DFT results

yttrium sesquitelluride (Y<sub>2</sub>Te<sub>3</sub>) (R-3c, No. 167)
functional: AM05
calculated band gap: 1.19 eV

Ag<sub>3</sub>AlGa<sub>2</sub>O<sub>6</sub> (C2/m, No. 12), +2% uniaxial strain along [001]
functional: QSGW
calculated band gap: 3.07 eV